| Compound | Symmetry | System | Method | Mean atomic volume [Å³/atom] |
|---|---|---|---|---|
| Ti2PtCuAl2 | P-6m2 | - | r2SCAN | 14.9 |
| YZrF6 | Fm-3m | +1.5% uniaxial strain along [110] | vdW-DF-cx | 19.5 |
| MgGa2SnAs4 | I-42m | - | HSE06 | 25.2 |
| MgCd3S4 | P3m1 | +3% uniaxial strain along [0001] | r2SCAN | 25.0 |
| K6S2Se | I4/mmm | - | PBEsol | 34.3 |
| Lu2RuNi3 | R-3m | -3.6% biaxial strain in the (10-10) plane | PBEsol | 14.2 |
| orthorhombic Ag₅Si (silver silicide) | Amm2 | - | r2SCAN | 16.8 |
| rhombohedral Al₂In₂As₃P | R3m | - | r2SCAN | 24.9 |